First-principles data

* tetradymite-type Sb2SeTe2 [R-3m], +1.5% biaxial strain in the (0001) plane: DFT (LDA) elastic strain energy 3.297 meV atom⁻¹, avg. in-plane stress (+ = tension) 1.174 GPa
* ordered Ta₀.₅Nb₀.₅C [No. 174], biaxial ε∥ = -1.2%, (0001) plane: PET-MAD-S 1.6 (machine-learned potential) elastic strain energy 6.621 meV atom⁻¹, avg. in-plane stress (+ = tension) -7.194 GPa
* Mo₃C₂P [No. 155], biaxial ε∥ = +2%, (0001) plane: PET-OMat-S (machine-learned potential) elastic strain energy 12.95 meV atom⁻¹, avg. in-plane stress (+ = tension) 8.437 GPa
* GaAlO3 [Cm], -2% biaxial strain in the (100) plane: DFT-PBE elastic strain energy 7.119 meV atom⁻¹, avg. in-plane stress (+ = tension) -5.516 GPa
* SiSn [Pmma], -1.6% biaxial strain in the (001) plane: DFT (LDA) elastic strain energy 4.109 meV atom⁻¹, avg. in-plane stress (+ = tension) -1.717 GPa
* SnCs₂GeBr₃Cl₃ [No. 47], biaxial ε∥ = -1.5%, (001) plane: PET-OMAD-S+D3(BJ) (machine-learned potential) elastic strain energy 3.222 meV atom⁻¹, avg. in-plane stress (+ = tension) -1.127 GPa
* Sn₂Ge₃SSe₄ [No. 8], biaxial ε∥ = -0.5%, (001) plane: DFT-PBEsol elastic strain energy 0.510 meV atom⁻¹, avg. in-plane stress (+ = tension) -0.625 GPa
* Sn₃Pb₃STe₅ [No. 47], uniaxial [001] strain of +1.5%: DFT-r2SCAN elastic strain energy 1.183 meV atom⁻¹, uniaxial stress σ (positive in tension) 0.795 GPa
* SnCSi₂O₈ [No. 5], biaxial ε∥ = +3%, (010) plane: DFT-PBE elastic strain energy 4.727 meV atom⁻¹, avg. in-plane stress (+ = tension) 2.216 GPa
* PtSnS₄ [No. 164], biaxially strained by +2% in the (0001) plane, cell otherwise fixed: PBE+D3(BJ) elastic strain energy 10.03 meV atom⁻¹, avg. in-plane stress (+ = tension) 3.926 GPa
* Tl₃AsS₃ [No. 160], +6.75% [0001]/[112̄0] shear strain: PET-OMAD-S (machine-learned potential) elastic strain energy 2.590 meV atom⁻¹, shear stress 0.427 GPa
* YKS₂ [No. 166], uniaxial [112̄0] strain of +1.5%: WC elastic strain energy 1.410 meV atom⁻¹, uniaxial stress σ (positive in tension) 1.189 GPa
* AlFe₂Mo [No. 139], biaxially strained by +2.25% in the (001) plane, cell otherwise fixed: MACE-MPA-0 (machine-learned potential) (remark: doubtful) elastic strain energy 16.61 meV atom⁻¹, avg. in-plane stress (+ = tension) 8.784 GPa
* AgCo [No. 156], biaxial ε∥ = -0.5%, (0001) plane: EAM (force field) elastic strain energy 0.579 meV atom⁻¹, avg. in-plane stress (+ = tension) -1.306 GPa
* Mg₆N₂PSb [No. 123], uniaxial [110] strain of -1.2%: SevenNet-0 (machine-learned potential) elastic strain energy 0.652 meV atom⁻¹, uniaxial stress σ (positive in tension) -1.116 GPa
* ordered In₀.₅Ga₀.₅Se [No. 160], +4.5% [11̄00] uniaxial strain, lateral dimensions fixed: rev-vdW-DF2 elastic strain energy 11.12 meV atom⁻¹, uniaxial stress σ (positive in tension) 2.873 GPa
* Cd5ZnS3Se3 [P3m1], +0.5% biaxial strain in the (0001) plane: PET-OMat-S (machine-learned potential) elastic strain energy 0.338 meV atom⁻¹, avg. in-plane stress (+ = tension) 0.398 GPa
* cubic SrTiO3 [Pm-3m], -2.4% uniaxial strain along [110]: DFT-PBE elastic strain energy 6.306 meV atom⁻¹, uniaxial stress σ (positive in tension) -6.826 GPa
* AlRu₂Mn [No. 139], biaxial ε∥ = -1%, (001) plane: PET-OMat-S (machine-learned potential) elastic strain energy 2.576 meV atom⁻¹, avg. in-plane stress (+ = tension) -3.174 GPa
* In₄Li₅ [No. 164], uniaxial [112̄0] strain of +1.6%: PET-OMAD-S (machine-learned potential) elastic strain energy 0.610 meV atom⁻¹, uniaxial stress σ (positive in tension) 0.667 GPa
* PbRu3O8 [C2/m], -2% uniaxial strain along [001]: GFN1-xTB (tight binding) elastic strain energy 1.675 meV atom⁻¹, uniaxial stress σ (positive in tension) -1.616 GPa
* Zr3GeO8 [Immm], +2% uniaxial strain along [010]: rigid-ion Morse (force field) elastic strain energy 7.011 meV atom⁻¹, uniaxial stress σ (positive in tension) 9.173 GPa
* BaSrTa2O6 [Amm2], +2.4% uniaxial strain along [100], other dimensions held: DFT-PBEsol elastic strain energy 7.885 meV atom⁻¹, uniaxial stress σ (positive in tension) 8.011 GPa
* beta-SnSe, uniaxial [001] strain of -0.8%: rev-vdW-DF2 elastic strain energy 0.305 meV atom⁻¹, uniaxial stress σ (positive in tension) -0.442 GPa
* NiCoBr₄, 2D sheet, strained +0.75% along both in-plane axes: PET-OMat-S (machine-learned potential) elastic strain energy 0.776 meV atom⁻¹, avg. in-plane σ2D (tension > 0) 0.413 N/m
* Ga₅In₂N₇ [No. 119], biaxial ε∥ = +0.8%, (001) plane: SevenNet-0+D3(BJ) (machine-learned potential) elastic strain energy 0.911 meV atom⁻¹, avg. in-plane stress (+ = tension) 1.435 GPa
* Ni2AuSn [P4/mmm], +1.2% biaxial strain in the (001) plane: PET-OMat-S (machine-learned potential) elastic strain energy 1.255 meV atom⁻¹, avg. in-plane stress (+ = tension) 1.078 GPa
* ordered Sn₀.₂₅Si₀.₇₅O₂ [No. 65], uniaxial [001] strain of -0.8%: DFT (LDA) elastic strain energy 0.951 meV atom⁻¹, uniaxial stress σ (positive in tension) -4.237 GPa
* Cs6CdZnBr10 [I-42m], +3% biaxial strain in the (001) plane, other dimensions held: DFT-PBE elastic strain energy 3.443 meV atom⁻¹, avg. in-plane stress (+ = tension) 0.462 GPa
* 19H-SiC, biaxially strained by +3% in the (0001) plane, cell otherwise fixed: non-SCC DFTB (tight binding) elastic strain energy 25.86 meV atom⁻¹, avg. in-plane stress (+ = tension) 11.12 GPa
* ordered MoS₁.₅Te₀.₅ [No. 156], uniaxial [112̄0] strain of +1%: DFT (LDA) elastic strain energy 1.162 meV atom⁻¹, uniaxial stress σ (positive in tension) 1.960 GPa
* ordered Sn₀.₃Ge₀.₄Si₀.₃ [No. 8], biaxially strained by +3% in the (112̄0) plane, cell otherwise fixed: PET-MAD-S 1.6 (machine-learned potential) elastic strain energy 19.74 meV atom⁻¹, avg. in-plane stress (+ = tension) 3.869 GPa